DFT results

Q: What does LAK on r2SCAN geometries give for an O atom (bonded to 3 Ga; 3.63 Å from the defect) at interstitial H (charge -1; as a hydroxyl; nearest metals Ga at 2.4 Å, Zn at 2.5 Å, Zn at 2.7 Å, Ga at 3.2 Å and Ga at 3.2 Å) in amorphous ternary oxide containing gallium and zinc in a mole ratio of 2 to 1 (remark: such values missed their lab check; a learned potential made the glass; metals trap two of the electrons)?
A: The quadrupole coupling C_Q of ¹⁷O is 5.56 MHz.

Q: What does r2SCAN+rVV10 give for a gain peak (mostly the Si-H stretch of SiH bonded to three Si; the higher in wavenumber of 2 such) in the infrared difference spectrum (after less before, reacting groups only, field normal to the surface, 20 cm-1 line width) of the step Ga(CH3)3(g) → Ga(CH3)2* + CH3* (at two bonded surface atoms (bare Si and bare Si)) on otherwise H-covered Si(110) (1.3 nm² cell) (remark: the product may have lower forms)?
A: The harmonic wavenumber is 2137 cm-1.

Q: What does r2SCAN+rVV10 give for the etch step *In + *PH2 + HF(g) → *In-F + PH3(g) (HF turning PH2 into PH3; once the site has reacted with 2 HF) on bare InP(110) (1.47 nm² cell) (remark: not checked against measurements; a higher saddle may lie on the way; the saddle covers only a later part of the step)?
A: The activation barrier (from the adsorbed state) is 0.46 eV and the transition-state energy (relative to the separated reactants) is -0.21 eV.

Q: What does r2SCAN give for C on N's site in wurtzite AlN (P63mc) (charge +5, C relaxed off the site, like an interstitial beside a vacancy)?
A: The distance from C to N (the nearest N among the neighbors of C and of its starting site) is 1.20 Å, the stretching force constant between C and N (the nearest N among the neighbors of C and of its starting site) is 84.4 eV/Å², the distance from C to Al (the nearest Al among the neighbors of C and of its starting site) is 2.00 Å, the stretching force constant between C and Al (the nearest Al among the neighbors of C and of its starting site) is 8.3 eV/Å², the distance from C to Al (the 2nd nearest Al among the neighbors of C and of its starting site) is 2.38 Å and the stretching force constant between C and Al (the 2nd nearest Al among the neighbors of C and of its starting site) is 3.4 eV/Å².

Q: What does r2SCAN give for an In atom (bonded to 6 O at 2.18 to 2.39 Å) in amorphous ternary oxide containing indium and gallium in a mole ratio of 3 to 1 (non-defective cell, melt-quench realization 5) (remark: such values missed their lab check, which had only other elements; a learned potential made the glass)?
A: The quadrupole coupling C_Q of ¹¹⁵In is 178 MHz and the field-gradient asymmetry η is 0.63.

Q: What does harmonic transition-state theory on r2SCAN+rVV10//rev-vdW-DF2 give for CHCHCHCHCHCH* dissociation to CHCHCHCCHCH* + H* at the (100) surface of rhodium (remark: the same calculation in rev-vdW-DF2 missed its lab check on barriers)?
A: The log10 of the forward rate constant in s⁻¹ (200 °C) is 8.9, the log10 of the forward rate constant in s⁻¹ (300 °C) is 9.7, the log10 of the forward rate constant in s⁻¹ (400 °C) is 10.3 and the log10 of the backward rate constant in s⁻¹ (300 °C, per site at unit coverages) is 7.2.

Q: What does r2SCAN give for a Zn atom (bonded to 5 O; 2.53 Å from the defect) at interstitial H (charge -1; as a hydroxyl; nearest metals Zn at 2.4 Å, Zn at 2.5 Å, In at 2.7 Å, In at 2.8 Å and In at 3.0 Å) in amorphous ternary oxide containing indium and zinc in a mole ratio of 2 to 1 (remark: such values missed their lab check; a learned potential made the glass; metals trap two of the electrons, and in HSE06 such forms are almost never as stable as charge +1; includes a lasting rearrangement of the glass)?
A: The quadrupole coupling C_Q of ⁶⁷Zn is 22.6 MHz and the field-gradient asymmetry η is 0.40.

Q: What does harmonic transition-state theory on r2SCAN+rVV10//rev-vdW-DF2 give for the reaction TaHCp2(NH)* + H* → TaCp2(NH)* + H2* on N-terminated ε-TaN(10-11) (remark: the same calculation in rev-vdW-DF2 missed its lab check on barriers; the barrier may be far too high, as the path may not begin at the reactant's lowest pose; the path's real top is probably higher; probably too high; only an estimate, as no saddle converged; a reactant or product has no intact minimum)?
A: The log10 of the forward rate constant in s⁻¹ (200 °C, per site at unit coverages) is -5.4, the log10 of the forward rate constant in s⁻¹ (300 °C, per site at unit coverages) is -1.6 and the log10 of the forward rate constant in s⁻¹ (400 °C, per site at unit coverages) is 1.2.

Q: What does HSE06 give for F on O's site in amorphous In-Ga oxide (In:Ga = 1:1) (at an O site originally bonded to Ga at 1.83 Å, In at 2.09 Å, In at 2.10 Å) (remark: a learned potential made the glass; not checked against measurements; one site in one model; includes a lasting rearrangement of the glass)?
A: The reaction energy of filling the O vacancy (negative if favourable) (from ½F2, charge +2 when empty and +1 when filled, Fermi level at the conduction band minimum) is -4.25 eV.

Task: estimate the r2SCAN on HSE06 geometries result for a defect pair of a Mg atom occupying a Ga lattice site and a C atom occupying an O lattice site in monoclinic Ga₂O₃ (charge +2, spin 1/2, on the O site with 3 Ga at a mean 1.91 Å and the Ga site with 6 O at a mean 2.00 Å, about C1 symmetry, nucleus: Ga with 4 O at 1.79 to 1.95 Å, 2.59 Å from the atom with the most spin).
Answer: quadrupole coupling eQVzz/h of ⁶⁹Ga 38.0 MHz and net spin on the atom (in its Voronoi cell) 0.018 electrons

Task: estimate the transition-state theory with Eckart tunneling on PW6B95-D3(BJ)//ωB97X-D3(BJ) result for gas-phase silyl group transfer between IrCl₃ and SiHCl₃ producing Ir(SiCl₃)Cl₂ and HCl (remark: not checked against measurements; overstated, as the saddle lies below the reactants; strong spin-orbit coupling is left out).
Answer: log10 of the rate constant in cm³ molecule⁻¹ s⁻¹ (100 °C, high-pressure limit) -9.8, log10 of the rate constant in cm³ molecule⁻¹ s⁻¹ (200 °C, high-pressure limit) -10.4, log10 of the rate constant in cm³ molecule⁻¹ s⁻¹ (300 °C, high-pressure limit) -11.1 and log10 of the rate constant in cm³ molecule⁻¹ s⁻¹ (400 °C, high-pressure limit) -11.6

Task: estimate the HSE06 on r2SCAN geometries result for an O atom (bonded to 2 In and 2 Zn; 3.68 Å from the defect) at an O vacancy holding two H (charge 0; as two H on metals; the missing O was bonded to 3 In; nearest metals In at 1.9 Å, In at 2.3 Å, In at 2.4 Å, Zn at 3.2 Å and Zn at 3.3 Å) in amorphous ternary oxide containing indium and zinc in a mole ratio of 1 to 1 (remark: such values missed their lab check; a learned potential made the glass; includes a lasting rearrangement of the glass).
Answer: quadrupole coupling C_Q of ¹⁷O -1.45 MHz